First-principles data

With DFT-r2SCAN, we obtain for the (010) surface of V20FeSi4C7 (Cmm2) an E$_{vac}$ − E$_{F}$ of 4.68 eV.
With DFT-r2SCAN, we obtain for the (10$\bar{1}$) surface of WSc$_{2}$C$_{2}$ (#15) an E$_{vac}$ − E$_{F}$ of 3.52 eV.
With DFT-r2SCAN, we obtain for the (130) surface of Ti$_{4}$N (#65) an E$_{vac}$ − E$_{F}$ of 3.83 eV.
With r2SCAN+rVV10, we obtain for the (201) surface of ZrB4 (P4/mbm) an E$_{vac}$ − E$_{F}$ of 4.15 eV.